{"compound": "51R-carborundum", "system": "ε_biax = +1% in the (0001) plane", "method": "PBEsol", "E_strain [meV atom⁻¹]": 3.580, "half-trace of the in-plane stress tensor (compression negative) [GPa]": 5.734}
{"compound": "Y₃Si₆N₁₁", "space_group": "P4bm", "system": "-2.25% biaxial strain in (110), no Poisson relaxation", "method": "PET-MAD-S 1.6 (machine-learned potential)", "E_strain [meV atom⁻¹]": 14.45, "half-trace of the in-plane stress tensor (compression negative) [GPa]": -8.897}
{"compound": "NaNbS2", "space_group": "P63/mmc", "system": "-2.25% biaxial strain in the (0001) plane", "method": "rVV10", "E_strain [meV atom⁻¹]": 11.29, "half-trace of the in-plane stress tensor (compression negative) [GPa]": -4.505}
{"compound": "HfTiO₄ (hafnium titanate)", "space_group": "Pmn2₁", "system": "ε_biax = +0.75% in the (001) plane", "method": "PBE", "E_strain [meV atom⁻¹]": 0.642, "half-trace of the in-plane stress tensor (compression negative) [GPa]": 0.729}